DFT results

The (110) surface of HfSnS3Se in Imm2 (15.6 Å film) was studied in r2SCAN+SOC, where its computed Eg equals 0.94 eV.
Within SevenNet-0 (machine-learned potential), HfZnCu2S4 in P-42m is found to have a formation energy from the elements of -0.78 eV/atom.
Within HSE, Sn_In in InSc2Se in R-3m (1/7 substitution) is found to have a substitution energy E_sub of -0.40 eV.
Neutral Co_Cu (next to 8 Al, 5 Cu and 1 Ru) in Al5Cu2CoRu2 in P4mm (40 atoms per supercell, pure elements as reference) was studied in r2SCAN+rVV10, where its defect formation enthalpy ΔHf equals -0.21 eV.
CdZn2O3 in Cmc21 was studied in B1WC, where its computed Eg equals 1.60 eV.
Within r2SCAN+rVV10, the (010) face of orthorhombic dichromium boride (3.6 Å thick film) is found to have a work function φ of 4.19 eV. In experiments on Cr2B (Fddd), the work function is 2.46 eV (extrapolated to 0 K from linear high-temperature dependence).
Within GGA-PBEsol, the (0001) face of RhSr3N3 in P63/m (10.5 Å thick film) is found to have a work function φ of 2.89 eV.
BiZn2Ti2La4As3O4 in Fmm2 was studied in HSEsol, where its computed Eg equals 0.00 eV.